Calculated properties

Within r2SCAN+rVV10, the reaction Zr-O + HCl → Zr-Cl + H-O of one molecule with one Zr-O bond in ZrO2 in the amorphous state (at one 1.94 Å bond picked for a low transition state and for a low product, with the attacked Zr bonded to 6 O, and the leaving O to 2 Zr at an angle of 150° to the bond, before the molecule comes) (remark: a learned potential made the glass) is found to have a Bader charge of the attacked Zr of 2.65 e and a Bader charge of the leaving O of -1.24 e. Within r2SCAN+rVV10, the reaction Zr-O + H2O → Zr-OH + H-O of one molecule with one Zr-O bond in amorphous ZrSiO4 (at one 2.12 Å bond picked as typical, with the attacked Zr bonded to 7 O, and the leaving O to 3 Zr at angles of 109° and 132° to the bond, at the transition state) (remark: a learned potential made the glass; other bonds change too; the attacked bond doesn't fully break) is found to have a Bader charge of the attacked Zr of 2.66 e, a Bader charge of the leaving O of -1.33 e, a Bader charge of the molecule's O of -1.32 e and a Bader charge of the transferred H of 0.66 e. The reaction Zr-O + HF → Zr-F + H-O of one molecule with one Zr-O bond in Zr2Al2O7 in the amorphous state (at one 2.03 Å bond picked for a low transition state, with the attacked Zr bonded to 7 O, and the leaving O to 1 Al and 2 Zr at angles of 104° and 129° to the bond, before the molecule comes) was studied in r2SCAN+rVV10 (remark: a learned potential made the glass), where its Bader charge of the attacked Zr equals 2.66 e and its Bader charge of the leaving O equals -1.46 e.